Simulation summary

At the HSE06 level, N on O's site next to Y on Hf's site in HfZrO4 [Pc] (polar orthorhombic phase, Hf and Zr in alternate (001) planes, charge +3, spin 1/2, on the O site with 2 Hf and 1 Zr at a mean 2.11 Å, about C1 symmetry, nucleus: O with 1 N at 1.35 Å, 1 Hf at 2.23 Å, 1 Zr at 2.34 Å and 1 Y at 2.45 Å, 1.35 Å from the atom with the most spin) shows an integrated p spin density inside the atomic PAW sphere of 0.095 electrons.